DFT results

## RbLaMnWO₆ (P2₁, monoclinic)
r2SCAN+U results
per-atom electron population of the occupied Mn(3d) states: 5.2
manganese 3d band centre (filled states only, valence band top at zero): -2.22 eV
per-atom electron population of the occupied W(5d) states: 3.0
tungsten 5d band centre (filled states only, valence band top at zero): -5.20 eV
per-atom electron population of the occupied O(2p) states: 5.0
oxygen 2p band centre (filled states only, valence band top at zero): -3.28 eV

## K₃Re₂NCl₁₀ (I4/mmm, tetragonal)
r2SCAN+rVV10 results
per-atom electron population of the occupied Cl(3p) states: 5.4
chlorine 3p band centre (filled states only, valence band top at zero): -2.46 eV